First-principles data

| crystal | symmetry | system | theory | remark | surface energy [J/m²] |
|---|---|---|---|---|---|
| ZnZrN2(21-30) slab | P63mc | - | r2SCAN meta-GGA | - | 1.5 |
| BiPaCl8(101) slab | Pnma | - | r2SCAN+rVV10 | - | 0.1 |
| MnFeSi2(110) slab | P21 | - | r2SCAN meta-GGA | - | 1.8 |
| TiP-type HfAs(10-11) slab | - | - | r2SCAN meta-GGA | - | 1.4 |
| gallium orthovanadate(301) slab | I-4 | - | r2SCAN meta-GGA | may be polar | 0.8 |
| Sc6Hf2H15(101) slab | Imm2 | - | r2SCAN meta-GGA | - | 1.0 |
| Mn2Fe2Co | R-3m | (01-18) surface | r2SCAN meta-GGA | - | 2.0 |
| MgZnScAlS5 | P3m1 | (01-12) surface | r2SCAN+rVV10 | - | 0.7 |
| Li2CuNbS4(001) slab | I-4 | - | r2SCAN meta-GGA | - | 0.3 |
| Sc3N(10-17) slab | R-3m | - | r2SCAN meta-GGA | - | 1.4 |
| copper(I) orthovanadate(10-1) slab | C2/c | - | r2SCAN meta-GGA | - | 0.4 |
| Mn4GaSb(0001) slab | P-6m2 | - | r2SCAN meta-GGA | - | 0.9 |
| Remeika phase Ca3Rh4Sn13(100) slab | - | - | r2SCAN meta-GGA | - | 0.8 |
| Nb6WBi(101) slab | I4/mmm | - | r2SCAN meta-GGA | - | 1.8 |
| CoNi4Cu(101) slab | Pmmm | - | r2SCAN meta-GGA | - | 2.1 |
| mercury(II) selenide(201) slab | P42/mnm | - | r2SCAN+rVV10 | - | 0.2 |
| palladium(II) disulfate(100) slab | I4/m | - | r2SCAN+rVV10 | - | 0.5 |
| LiMnCoGe(110) slab | F-43m | - | r2SCAN meta-GGA | - | 1.4 |
| Co3Se4 | C2/m | (40-1) surface | r2SCAN meta-GGA | - | 0.6 |
| Co3NiAlSi3(2-10) slab | P1 | nonmagnetic calculation | r2SCAN meta-GGA | - | 2.4 |
| caesium auride(311) slab | Fm-3m | - | r2SCAN meta-GGA | - | 0.2 |
| Mg9V16O25(100) slab | C2/m | - | r2SCAN+U | - | 1.2 |
| NaCdBi | Pnma | (100) surface | r2SCAN meta-GGA | - | 0.3 |
| Ru3B | P6322 | (10-12) surface | r2SCAN meta-GGA | perhaps lowered by a distortion | 2.0 |